CaNiPt3O8 [R-3m] was studied in r²SCAN+U, where its unsigned on-site spin magnetic moment (Ni, w/ SOC) equals 1.72 μ_B. Within r²SCAN+rVV10, Ca8SnBi5 [I-4] is found to have an unsigned on-site spin magnetic moment (Sn, w/ SOC) of 0.30 μ_B. Within r²SCAN, Fe4Pd15Pt [P4/mmm] is found to have an unsigned on-site spin magnetic moment (Fe, w/ SOC) of 3.57 μ_B, an unsigned on-site spin magnetic moment (Pt, w/ SOC) of 0.19 μ_B and a total spin moment M_spin with spin–orbit coupling (SOC) of 19.12 μB per formula unit. LiCePu2S4 [P2/m] was studied in r²SCAN, where its unsigned on-site spin magnetic moment (Ce, w/ SOC) equals 0.95 μ_B and its unsigned on-site spin magnetic moment (Pu, w/ SOC) equals 4.77 μ_B. Within r²SCAN, Ta2MnCo9 [P4/mmm] is found to have an unsigned on-site spin magnetic moment (Ta, w/ SOC) of 0.27 μ_B, an unsigned on-site spin magnetic moment (Mn, w/ SOC) of 3.51 μ_B and a total spin moment M_spin with spin–orbit coupling (SOC) of 13.10 μB per formula unit. Within r²SCAN+U+rVV10, HgTi2Br6 [C2/m] is found to have an unsigned on-site spin magnetic moment (Ti, w/ SOC) of 0.89 μ_B and a total spin moment M_spin with spin–orbit coupling (SOC) of 2.00 μB per formula unit. Tl2PtNp3O12 [R-3m] was studied in r²SCAN, where its unsigned on-site spin magnetic moment (Np, w/ SOC) equals 0.92 μ_B and its total spin moment M_spin with spin–orbit coupling (SOC) equals 0.95 μB per formula unit. Within r²SCAN, W3FeB3 [Cmcm] is found to have an unsigned on-site spin magnetic moment (Fe, w/ SOC) of 1.55 μ_B and a total spin moment M_spin with spin–orbit coupling (SOC) of 1.49 μB per formula unit. TiCrPt6 [P4/mmm] was studied in r²SCAN, where its unsigned on-site spin magnetic moment (Cr, w/ SOC) equals 3.32 μ_B and its total spin moment M_spin with spin–orbit coupling (SOC) equals 3.20 μB per formula unit. Within r²SCAN, Rb3CmSb2O6 [P-3m1] is found to have an abs(ms) on Cm (SOC) of 6.22 μ_B. FeRhPt [Cmcm] was studied in r²SCAN, where its unsigned on-site spin magnetic moment (Fe, w/ SOC) equals 3.40 μ_B, its unsigned on-site spin magnetic moment (Rh, w/ SOC) equals 0.68 μ_B, its unsigned on-site spin magnetic moment (Pt, w/ SOC) equals 0.26 μ_B and its total spin moment M_spin with spin–orbit coupling (SOC) equals 4.18 μB per formula unit. Pa3PuO8 [Pm-3m] was studied in r²SCAN+U, where its unsigned on-site spin magnetic moment (Pa, w/ SOC) equals 0.06 μ_B, its unsigned on-site spin magnetic moment (Pu, w/ SOC) equals 4.23 μ_B and its total spin moment M_spin with spin–orbit coupling (SOC) equals 5.01 μB per formula unit. ZrMnAu4 [P4/mmm] was studied in r²SCAN, where its unsigned on-site spin magnetic moment (Zr, w/ SOC) equals 0.19 μ_B, its unsigned on-site spin magnetic moment (Mn, w/ SOC) equals 4.24 μ_B and its total spin moment M_spin with spin–orbit coupling (SOC) equals 3.97 μB per formula unit. Within r²SCAN, ScNi4Au [F-43m] is found to have an unsigned on-site spin magnetic moment (Ni, w/ SOC) of 0.28 μ_B and a total spin moment M_spin with spin–orbit coupling (SOC) of 0.89 μB per formula unit. Within r²SCAN+U, Li4Cu3AcF12 [Im-3] is found to have an unsigned on-site spin magnetic moment (Cu, w/ SOC) of 0.55 μ_B and a total spin moment M_spin with spin–orbit coupling (SOC) of 1.99 μB per formula unit. Within r²SCAN, Hf2TiAlN [P4/mmm] is found to have an unsigned on-site spin magnetic moment (Ti, w/ SOC) of 0.42 μ_B. Within r²SCAN, HfTiAu2 [P4mm] is found to have an unsigned on-site spin magnetic moment (Ti, w/ SOC) of 0.46 μ_B. EuPt4Hg [F-43m] was studied in r²SCAN, where its unsigned on-site spin magnetic moment (Eu, w/ SOC) equals 6.56 μ_B. Within r²SCAN, FrCrN2 [Fd-3m] is found to have an unsigned on-site spin magnetic moment (Cr, w/ SOC) of 1.02 μ_B, an unsigned on-site spin magnetic moment (N, w/ SOC) of 0.16 μ_B and a total spin moment M_spin with spin–orbit coupling (SOC) of 1.00 μB per formula unit. Rb2CePaS4 [P2/m] was studied in r²SCAN+rVV10, where its unsigned on-site spin magnetic moment (Ce, w/ SOC) equals 1.07 μ_B and its unsigned on-site spin magnetic moment (Pa, w/ SOC) equals 1.11 μ_B. EuBi3O4Cl3 [I4mm] was studied in r²SCAN+rVV10, where its unsigned on-site spin magnetic moment (Eu, w/ SOC) equals 6.41 μ_B and its total spin moment M_spin with spin–orbit coupling (SOC) equals 6.59 μB per formula unit. Within r²SCAN, Sc2Fe3Ir [P63/mmc] is found to have an unsigned on-site spin magnetic moment (Sc, w/ SOC) of 0.52 μ_B, an unsigned on-site spin magnetic moment (Fe, w/ SOC) of 2.69 μ_B, an unsigned on-site spin magnetic moment (Ir, w/ SOC) of 0.45 μ_B and a total spin moment M_spin with spin–orbit coupling (SOC) of 6.40 μB per formula unit. Within r²SCAN, Sc8Fe2Pt [C2/m] is found to have an unsigned on-site spin magnetic moment (Fe, w/ SOC) of 1.94 μ_B. V6W5Mn [Immm] was studied in r²SCAN, where its unsigned on-site spin magnetic moment (W, w/ SOC) equals 0.11 μ_B and its unsigned on-site spin magnetic moment (Mn, w/ SOC) equals 2.63 μ_B.